First-principles data

Crystal & Space group & System & Functional & Remark & Result \\
\hline
SrTa$_{7}$O$_{9}$ & #123 & - & OFR2 & - & density of states within about 0.4 eV of the Fermi energy 0.211 states/eV per atom \\
NaLiZnS$_{2}$ & #156 & - & r2SCAN meta-GGA & - & m$_{h}$* (harmonic average over directions) 0.792 m₀ \\
Rb4F3Br & Pmmm & on the lattice of Cs4F3Br & vdW-DF-cx & doubtful & m$_{h}$* (harmonic average over directions) 1.998 m₀ \\
Fe$_{7}$Pd & #47 & - & rVV10 & - & net spin moment 2.3 Bohr magnetons per atom \\
Ga5AlSb4As2 & Cm & - & DFT (PBEsol) & - & volume per atom 27 A^3/atom \\
Ge7S2SeTe4 & R3m & +1.6% biaxial strain in the (0001) plane & SevenNet-l3i5 (machine-learned potential) & - & ΔE vs. the undeformed cell 2.916 meV/atom; mean biaxial stress (tension positive) 1.146 GPa \\
Ag$_{3}$Cu$_{4}$ & #139 & under biaxial strain of -3% in the (001) plane & r2SCAN meta-GGA & - & cell parameter a 2.794 Å; c 25.00 Å; theoretical density 9.832 g/cc; ⟨d$_{NN}$⟩ 2.588 Å; shortest bond length from Ag to its first coordination sphere 2.706 Å; maximum distance from Ag to its first-shell neighbors 3.345 Å \\
D022 NbAl3 & I4/mmm & - & PET-OMat-S (machine-learned potential) & - & E$_{f}$ -0.4 eV per atom \\